Simulation summary

LuKGeS₃ in No. 11 by HSE -> calculated electronic band gap 1.74 eV
AgTl₂Br₂Cl in No. 36 by HSE -> calculated electronic band gap 3.29 eV
HgNa₂SI₂ in No. 63 by r²SCAN+rVV10 -> calculated electronic band gap 3.33 eV
La2Pt6GaSi in Pmmn by r²SCAN -> calculated electronic band gap 0.00 eV